## oxygen vacancy near the GeO₂/Ge(111) interface, 1.4 Å into the amorphous GeO2 from interface 1, at a site bonded to 2 Ge
r2SCAN meta-GGA results
remark: one site in one model; one charge is only metastable; the same calculation in HSE06 missed its lab check
(+2/0) charge transition level above the Ge VBM: -1.05 eV